Simulation summary

Formula & Case & Method & Remark & Result \\
\hline
reduced-density amorphous InGaZnO$_4$ (ρ = 5.24 g cm⁻³) & In atom (bonded to 5 O; 2.56 Å from the defect) at an O vacancy holding one H (charge -1; as H on metal; the missing O was bonded to 2 In and 1 Ga; nearest metals In at 1.6 Å, In at 2.0 Å, In at 2.9 Å, In at 3.5 Å and Ga at 3.5 Å) & HSE06 on r²SCAN geometries & such values missed their lab check, which had only other elements; a learned potential made the glass; metals trap two of the electrons, and in HSE06 such forms are almost never as stable as charge +1 & quadrupole coupling C_Q of ¹¹⁵In 357 MHz \\
amorphous In-Zn oxide (In:Zn = 5:1) & In atom (bonded to 6 O; 2.73 Å from the defect) at interstitial H (charge -1; as a hydroxyl; nearest metals In at 2.6 Å, In at 2.7 Å, In at 2.8 Å, In at 2.9 Å and In at 2.9 Å) & HSE06 on r²SCAN geometries & such values missed their lab check, which had only other elements; a learned potential made the glass; it may ionize in a larger cell; metals trap two of the electrons, and in HSE06 such forms are almost never as stable as charge +1; includes a lasting rearrangement of the glass & quadrupole coupling C_Q of ¹¹⁵In -361 MHz \\
In-Ga-Zn oxide (amorphous, 3:1:2 metal atomic ratio) & In atom (bonded to 6 O; to 5 O without the defect; 2.64 Å from the defect) at interstitial H (charge +1; as a hydroxyl; nearest metals In at 2.6 Å, In at 2.6 Å, In at 2.7 Å, Ga at 2.8 Å and Ga at 2.9 Å) & r²SCAN & such values missed their lab check, which had only other elements; a learned potential made the glass & quadrupole coupling C_Q of ¹¹⁵In 159 MHz; field-gradient asymmetry η 0.71 \\
amorphous In-Ga oxide (In:Ga = 1:1) & In atom (bonded to 5 O; to 6 O without the defect; 3.05 Å from the defect) at an O vacancy holding one H (charge -1; as H on metal; the missing O was bonded to 3 In and 1 Ga; nearest metals Ga at 1.7 Å, In at 1.8 Å, In at 2.5 Å, Ga at 3.6 Å and Ga at 3.7 Å) & LAK on r²SCAN geometries & such values missed their lab check, which had only other elements; a learned potential made the glass; metals trap two of the electrons, and in HSE06 such forms are almost never as stable as charge +1 & quadrupole coupling C_Q of ¹¹⁵In -176 MHz \\
In-Ga-Zn oxide (amorphous, 4:1:1 metal atomic ratio) & In atom (bonded to 6 O at 2.10 to 2.26 Å), no defects, quench #2 & HSE06 on r²SCAN geometries & such values missed their lab check, which had only other elements; a learned potential made the glass & quadrupole coupling C_Q of ¹¹⁵In 144 MHz \\
In-Ga-Zn oxide (amorphous, 5:1:3 metal atomic ratio) & In atom (bonded to 5 O; 2.94 Å from the defect) at an O vacancy (charge +2; the missing O was bonded to 3 In; nearest metals In at 2.3 Å, In at 2.6 Å, In at 2.6 Å, Zn at 2.9 Å and In at 2.9 Å) & HSE06 on r²SCAN geometries & such values missed their lab check, which had only other elements; a learned potential made the glass & quadrupole coupling C_Q of ¹¹⁵In 275 MHz \\
amorphous In-Ga oxide (In:Ga = 3:1) & In atom (bonded to 6 O at 2.13 to 2.23 Å), defect-free, quenched sample 2 & r²SCAN with semicore states & such values missed their lab check, which had only other elements; a learned potential made the glass; the sign means little, as η is near 1 & quadrupole coupling C_Q of ¹¹⁵In -85 MHz \\
amorphous In-Ga-Zn oxide (In:Ga:Zn = 2:1:1) & In atom (bonded to 4 O at 2.04 to 2.11 Å), defect-free, quenched sample 7 & HSE06 on r²SCAN geometries & such values missed their lab check, which had only other elements; a learned potential made the glass; the sign means little, as η is near 1 & quadrupole coupling C_Q of ¹¹⁵In 215 MHz \\
In-Ga-Zn oxide (amorphous, 1:4:1 metal atomic ratio) & In atom (with a share of the trapped electrons; neighbours O at 2.13, 2.18, 2.20 and 2.26 Å; nearest metal Ga at 2.65 Å; 4.54 Å from the defect) at interstitial H (charge -1; as a hydroxyl; nearest metals Ga at 2.4 Å, In at 2.4 Å, Ga at 2.6 Å, Ga at 2.7 Å and Ga at 3.3 Å) & HSE06 on r²SCAN geometries & such values missed their lab check, which had only other elements; a learned potential made the glass; metals trap two of the electrons, and in HSE06 such forms are almost never as stable as charge +1; includes a lasting rearrangement of the glass; the sign means little, as η is near 1 & quadrupole coupling C_Q of ¹¹⁵In -271 MHz; field-gradient asymmetry η 0.87 \\
In-Ga-Zn oxide (amorphous, 3:1:1 metal atomic ratio) & In atom (bonded to 6 O; 2.83 Å from the defect) at interstitial H (charge +1; as a hydroxyl; nearest metals In at 2.4 Å, In at 2.8 Å, Zn at 2.8 Å, In at 2.8 Å and In at 2.9 Å) & HSE06 on r²SCAN geometries & such values missed their lab check, which had only other elements; a learned potential made the glass & quadrupole coupling C_Q of ¹¹⁵In 179 MHz \\
In-Ga-Zn oxide (amorphous, 10:1:1 metal atomic ratio) & In atom (bonded to 6 O; 3.41 Å from the defect) at an O vacancy holding one H (charge +1; as H on metal; the missing O was bonded to 3 In; nearest metals In at 2.0 Å, In at 2.3 Å, In at 2.4 Å, In at 3.1 Å and In at 3.6 Å) & LAK on r²SCAN geometries & such values missed their lab check, which had only other elements; a learned potential made the glass & quadrupole coupling C_Q of ¹¹⁵In -220 MHz \\
non-crystalline In-Zn oxide of metal composition In:Zn = 1:5 & In atom (bonded to 5 O at 2.11 to 2.29 Å), no defects, quench #2 & r²SCAN & such values missed their lab check, which had only other elements; a learned potential made the glass & quadrupole coupling C_Q of ¹¹⁵In 161 MHz; field-gradient asymmetry η 0.59 \\
non-crystalline In-Zn oxide of metal composition In:Zn = 1:3 & In atom (bonded to 5 O at 2.12 to 2.20 Å), no defects, quench #3 & LAK on r²SCAN geometries & such values missed their lab check, which had only other elements; a learned potential made the glass & quadrupole coupling C_Q of ¹¹⁵In -106 MHz \\
In-Ga-Zn oxide (amorphous, 1:1:2 metal atomic ratio) & In atom (bonded to 5 O; 3.32 Å from the defect) at an O vacancy (charge +2; the missing O was bonded to 1 In and 3 Zn; nearest metals Zn at 2.0 Å, Zn at 2.0 Å, Zn at 2.3 Å, In at 2.4 Å and In at 3.3 Å) & LAK on r²SCAN geometries & such values missed their lab check, which had only other elements; a learned potential made the glass; includes a lasting rearrangement of the glass; the sign means little, as η is near 1 & quadrupole coupling C_Q of ¹¹⁵In -179 MHz \\
In-Ga-Zn oxide (amorphous, 1:2:1 metal atomic ratio) & In atom (bonded to 5 O; 3.73 Å from the defect) at an O vacancy (charge 0; the missing O was bonded to 1 Ga and 3 Zn; nearest metals Zn at 1.5 Å, Zn at 1.6 Å, Zn at 1.6 Å, Ga at 2.7 Å and In at 3.5 Å) & LAK on r²SCAN geometries & such values missed their lab check, which had only other elements; a learned potential made the glass & quadrupole coupling C_Q of ¹¹⁵In -117 MHz \\
In-Ga-Zn oxide (amorphous, 5:1:6 metal atomic ratio) & In atom (bonded to 5 O and 1 H; to 6 O without the defect; 1.89 Å from the defect) at an O vacancy holding two H (charge +2; as one H on metal and a hydroxyl; the missing O was bonded to 1 In and 3 Zn; nearest metals Zn at 1.8 Å, In at 2.0 Å, Zn at 2.4 Å, Zn at 2.4 Å and In at 3.6 Å) & HSE06 on r²SCAN geometries & such values missed their lab check, which had only other elements; a learned potential made the glass; includes a lasting rearrangement of the glass & quadrupole coupling C_Q of ¹¹⁵In 106 MHz \\
In-Ga-Zn oxide (amorphous, 1:3:6 metal atomic ratio) & In atom (bonded to 5 O at 2.06 to 2.19 Å), no defects, quench #4 & LAK on r²SCAN geometries & such values missed their lab check, which had only other elements; a learned potential made the glass & quadrupole coupling C_Q of ¹¹⁵In 197 MHz \\
amorphous In2O3 & In atom (neighbours O at 2.05, 2.14, 2.19, 2.20 and 2.54 Å; H at 1.86 Å; nearest metal In at 3.13 Å; 1.86 Å from the defect) at interstitial H (charge -1; as H on metal; nearest metals In at 1.9 Å, In at 1.9 Å, In at 2.7 Å, In at 2.7 Å and In at 3.4 Å) & HSE06 on r²SCAN geometries & such values missed their lab check, which had only other elements; a learned potential made the glass; usually not the lowest form at this charge; includes a lasting rearrangement of the glass; the sign means little, as η is near 1 & quadrupole coupling C_Q of ¹¹⁵In 231 MHz; field-gradient asymmetry η 0.89 \\
In-Ga-Zn oxide (amorphous, 2:1:2 metal atomic ratio) & In atom (neighbours O at 2.10, 2.12, 2.13, 2.14 and 2.18 Å; nearest metal Zn at 2.97 Å; 2.17 Å from the defect) at an O vacancy (charge +2; the missing O was bonded to 3 In; nearest metals In at 2.2 Å, In at 2.9 Å, In at 3.0 Å, Zn at 3.1 Å and Ga at 3.6 Å) & LAK on r²SCAN geometries & such values missed their lab check, which had only other elements; a learned potential made the glass & quadrupole coupling C_Q of ¹¹⁵In 218 MHz; field-gradient asymmetry η 0.23 \\